Computed values

AlP3O9 [P-3c1]
functional: r2SCAN with spin–orbit coupling
magnitude of the valence-band spin splitting: 0.00 meV
valence-band linear Rashba/Dresselhaus spin-splitting coefficient: 0.00 eV Å
spin splitting of the conduction band: 0.00 meV
conduction-band spin-splitting constant α: 0.00 eV Å

O3Rb3SeV [#11]
functional: r2SCAN with spin–orbit coupling
magnitude of the valence-band spin splitting: 0.00 meV
valence-band linear Rashba/Dresselhaus spin-splitting coefficient: 0.00 eV Å
spin splitting of the conduction band: 0.00 meV
conduction-band spin-splitting constant α: 0.00 eV Å

Ca2Cl8InNa [#10]
functional: r2SCAN with spin–orbit coupling
magnitude of the valence-band spin splitting: 0.00 meV
valence-band linear Rashba/Dresselhaus spin-splitting coefficient: 0.00 eV Å
spin splitting of the conduction band: 0.00 meV
conduction-band spin-splitting constant α: 0.00 eV Å

CaZn2Ti2O7 [Imm2]
functional: r2SCAN with spin–orbit coupling
magnitude of the valence-band spin splitting: 0.00 meV
spin splitting of the conduction band: 3 meV